DFT results

When the band of the rock of CH3 bonded to N (mixed with the antisymmetric deformation of CH3 bonded to N; N-C stretch of CH3 bonded to N; the highest in wavenumber of 3 such; one mode per cell) at the reacting site after the step O-Hf(C5H5)(NMe2)2* → O-HfH(C5H5)(NMe2)* + MeN=CH2 (earlier: HfCp(NMe2)3 binds at O-H and loses NMe2 as HNMe2) on α-cristobalite SiO<sub>2</sub>(101) slab bearing 4.9 single silanols (≡Si-OH) per square nanometer of surface (slab model with a cell area of 1.6 nm²) is calculated with r2SCAN+rVV10 (remark: not checked against measurements; the product may have lower forms), the absolute IR intensity A per cell (E-field perpendicular to the surface) is 7.1 km/mol. When the band of the antisymmetric Si-H stretch of SiH3 bonded to Ge (4 modes per cell) at the reacting site after the step Si2H6(g) → SiH3* + SiH3* (at the two atoms of one dimer (bare Ge and bare Ge)) on otherwise H-passivated Si(001)-(2×1) surface (slab model with a cell area of 2.4 nm²) is calculated with PBEsol (remark: not checked against measurements; the product may have lower forms; rough, from few k-points), the IR intensity per cell summed over both in-plane directions is 340 km/mol. We ran rev-vdW-DF2 on the band of the scissor of NH2 bonded to Si (3 modes per cell) at the reacting site before the step N-H* + HfCp(NMe2)3 → N-Hf(C5H5)(NMe2)2* + HNMe2 on NH<sub>2</sub>/NH-terminated β-Si<sub>3</sub>N<sub>4</sub>(0001) (6.0 NH<sub>2</sub> nm⁻², 6.0 NH nm⁻²) (slab model with a cell area of 1.5 nm²) (remark: not checked against measurements) and found that its absolute IR intensity A per cell (E-field perpendicular to the surface) is 85 km/mol.